{"compound": "Pm-3n Nb3Sn(110)/Im-3m V(110) interface", "method": "r2SCAN+rVV10", "work of separation per unit area [J/m²]": 4.89, "shortest distance across the interface [Å]": 2.42, "junction contact potential [eV]": -1.23}
{"compound": "P63/mcm Zr5Si3(10-10) on R3m MoS2(0001)", "method": "r2SCAN+rVV10", "remark": "this method failed a lab check: work of separation", "work of separation per unit area [J/m²]": 1.92}